Simulation summary

Q: What does BLYP give for Sc<sub>2</sub>HfIr<sub>2</sub> [P-3m1] (+2.25% uniaxial strain along [11-20])?
A: The volume is 20.7 A^3/atom.